DFT results

Crystal & Space group & System & Method & Remark & Result \\
\hline
FeIr4In3 & P4/mmm & +2.4% biaxial strain in the (001) plane, other dimensions held & GAM & doubtful: it relaxed to a cell whose proportions differ from the given one's by over 8% & magnetization M 0.62 μB/atom \\
Al$_6$Cu$_3$Mo & P3m1, #156 & - & SevenNet-0 (machine-learned potential) & - & lowest zone-center optical phonon frequency (negative if imaginary) 57.35 cm^-1 \\
AlAuBrI$_3$ & P1, #1 & - & PET-OMat-S+D3(BJ) (machine-learned potential) & - & bulk modulus B$_0$ 11 GPa \\
GaSn$_2$Ti$_3$Zr$_3$ & P$\bar{6}$2m, #189 & - & optB88-vdW & doubtful: it includes the strain energy of another functional's geometry & E$_{form}$ -0.44 eV per atom \\